{"compound": "rhombohedral CaFeMoSb2(PO4)6", "space_group": "R3", "method": "r²SCAN+U", "elastic shear modulus [GPa]": 46, "modulus of elasticity in tension [GPa]": 115}
{"compound": "monoclinic Na6Bi2O", "space_group": "C2/c", "system": "(111) face", "method": "r²SCAN", "remark": "on (111), next to Na and O", "r2SCAN energy of H2 fragments coadsorbed on neighboring sites [eV]": -0.63}
{"compound": "tetragonal LiIn5Se8", "space_group": "P-42m", "method": "r²SCAN+rVV10", "elastic shear modulus [GPa]": 16, "modulus of elasticity in tension [GPa]": 41}
{"compound": "tetragonal AgCd2AlO4", "space_group": "I-42m", "system": "(100) face", "method": "r²SCAN", "E_surf [J m-2]": 1.1}